formula, space group, theory, remark, formation enthalpy [eV per atom], observed
Mo2Cr2C3, C2/m, DFT-PBEsol, -, -0.10, -
Ge5 Pb1 Sn6, P3m1, DFT-r2SCAN, -, 0.15, -
Ga4PBi3, R3m, DFT-PBEsol, -, 0.03, -
Nb3MoN3, Immm, SevenNet-l3i5 (machine-learned potential), -, -0.77, -
Cl2 Mg2 Te1, P-3m1, HSE06+D3(BJ), -, -1.57, -
Ni2 Si3 V1, Fmmm, DFT-r2SCAN, -, -0.30, -
NiAs-type TiS, -, DFT (LDA), -, -1.73, formation enthalpy = -65 kcal/mol (298 K)
Ge1 Pd1 Zr1, P-6m2, DFT-r2SCAN, -, -0.84, -
Ba2CoAuN2, Pmmm, DFT-HSE06, -, -0.40, -
Fe7 Mn1, Fm-3m, DFT-HSE06, -, 0.08, -
Nb2Mg, I4/mmm, RPA@r²SCAN, -, 0.30, -
D03 Mn3Si, -, SCAN+rVV10, -, -0.14, "formation enthalpy = -25.6 kcal/mol, or -0.278 eV/atom (298 K)"
ScCo2Ga4, R-3m, optB88-vdW, doubtful: it includes the strain energy of another functional's geometry, -0.34, -
Ni6 Zr7, R-3m, SevenNet-l3i5 (machine-learned potential), -, -0.32, -
O7 Sc2 Sr3, I4/mmm, MACE-MPA-0 (machine-learned potential), -, -2.92, -
Hf4 Se8 Te2 Zr1, P3m1, vdW-DF-cx, doubtful: it includes the strain energy of another functional's geometry, -1.29, -
Ba1 I4 V1, P2/m, PET-OMat-S+D3(BJ) (machine-learned potential), -, -1.31, -
Au2 Cu1 In1, I4/mmm, optB86b-vdW, -, -0.08, -
Al3 As3 In2 Sb2, Imm2, r²SCAN+D3(BJ), doubtful: it includes the strain energy of another functional's geometry, -0.35, -
Ba1 Cd1 Cu4 O6, Pmm2, DFT-PBEsol, -, -1.02, -
BaZn2Bi2, I4/mmm, DFT-HSE06, doubtful: it includes the strain energy of another functional's geometry, -0.46, -
SrAg2S2, P-3m1, DFT-PBEsol, -, -0.91, -
CsInSe2, C2/c, SevenNet-l3i5+D3(BJ) (machine-learned potential), -, -0.92, -
Hg4 Te5 Zn1, R-3m, vdW-DF-C09, -, -0.12, -
La1 N2, Fm-3m, rSCAN, -, 0.37, -
Co1 Si2 V2, P4/mbm, DFT-r2SCAN, -, -0.45, -
Ag1 Al4 Ni3, P4/mmm, rev-vdW-DF2, -, -0.49, -
K1 O2 Ta1, P63/mmc, DFT-HSE06, -, -2.15, -
As3 In5 S3, Pmm2, DFT-HSE06, -, -0.47, -
Mn1 Pd1 S3 Se1, Cm, DFT (LDA), doubtful: it includes the strain energy of another functional's geometry, -0.50, -
Re1 Ta4, I4/m, DFT-r2SCAN, -, -0.24, -
C1 Ge4 Si4 Sn1, Cm, AM05, doubtful: it includes the strain energy of another functional's geometry, 0.21, -